DFT results

SevenNet-l3i5+D3(BJ) (machine-learned potential) run on MoSTe (P-3m1), (0001)-plane biaxial strain: +1.6% finished: strain-induced change in total energy = 4.870 meV atom⁻¹, average in-plane normal stress (+ tensile, − compressive) = 2.288 GPa
GGA-PBEsol run on InGaAlN3 (P3m1), +2.4% [0001] uniaxial strain, lateral dimensions fixed finished: strain-induced change in total energy = 7.700 meV atom⁻¹, uniaxial stress (tension positive) = 8.381 GPa
PET-OMAD-S (machine-learned potential) run on delta-Ni3Sb, +1% axial strain in the [001] direction finished: strain-induced change in total energy = 0.546 meV atom⁻¹, uniaxial stress (tension positive) = 1.424 GPa
PET-OMAD-S (machine-learned potential) run on delafossite PdCoO2 (R-3m), +2.4% uniaxial strain along [11-20] finished: strain-induced change in total energy = 4.528 meV atom⁻¹, uniaxial stress (tension positive) = 5.926 GPa
PBE+D3(BJ) run on HfZrTi2Se8 (Pmm2), [100], [010] shear strain component = +5.4% finished: strain-induced change in total energy = 6.361 meV atom⁻¹, stress in shear = 1.571 GPa
GGA-PBEsol run on Sb4S3SeTe2, freestanding sheet, uniaxially strained by +4% along a shortest lattice vector finished: strain-induced change in total energy = 8.700 meV atom⁻¹, uniaxial stress as force per unit width (positive for tension) = 2.448 N/m
MACE-MPA-0 (machine-learned potential) run on La2O3 (P6/mmm), (0001)-plane biaxial strain: +1% finished: strain-induced change in total energy = 2.368 meV atom⁻¹, average in-plane normal stress (+ tensile, − compressive) = 1.639 GPa
CHGNet 0.3.0 (machine-learned potential) run on Zr2CoNiSi4 (Pm), -0.75% biaxial strain in the (001) plane finished: strain-induced change in total energy = 0.747 meV atom⁻¹, average in-plane normal stress (+ tensile, − compressive) = -0.993 GPa
GGA-PBEsol run on In3GaPSb3 (Pmm2), (001)-plane biaxial strain: +1.5% finished: strain-induced change in total energy = 2.927 meV atom⁻¹, average in-plane normal stress (+ tensile, − compressive) = 0.989 GPa
PET-OMAD-S (machine-learned potential) run on CsPbClBr2 (P4/mmm), -1.5% axial strain in the [100] direction finished: strain-induced change in total energy = 1.493 meV atom⁻¹, uniaxial stress (tension positive) = -0.841 GPa
MACE-MPA-0 (machine-learned potential) run on SrPbTiSnO6 (Pmm2), (001)-plane biaxial strain: +1.5% finished: strain-induced change in total energy = 4.577 meV atom⁻¹, average in-plane normal stress (+ tensile, − compressive) = 3.575 GPa
MACE-MPA-0 (machine-learned potential) run on NbMoN2 (P-3m1), +3% uniaxial strain along [0001], other dimensions held finished: strain-induced change in total energy = 23.98 meV atom⁻¹, uniaxial stress (tension positive) = 23.62 GPa
GGA-PBEsol run on Cd6S3SeTe2 (P3m1), (11-20)-plane biaxial strain: +3% finished: strain-induced change in total energy = 11.25 meV atom⁻¹, average in-plane normal stress (+ tensile, − compressive) = 2.249 GPa
MACE-MPA-0 (machine-learned potential) run on TiTaSiGe (Pmmm), (010)-plane biaxial strain: -2% finished: strain-induced change in total energy = 16.19 meV atom⁻¹, average in-plane normal stress (+ tensile, − compressive) = -8.539 GPa
Stillinger-Weber (force field) run on Cd4SSe2Te (P3m1), (0001)-plane biaxial strain: -1.5% finished: strain-induced change in total energy = 4.157 meV atom⁻¹, average in-plane normal stress (+ tensile, − compressive) = -1.600 GPa
SevenNet-0+D3(BJ) (machine-learned potential) run on HfTe5 (Cmcm), (010)-plane biaxial strain: +2%, cell clamped out of plane finished: strain-induced change in total energy = 6.011 meV atom⁻¹, average in-plane normal stress (+ tensile, − compressive) = 1.424 GPa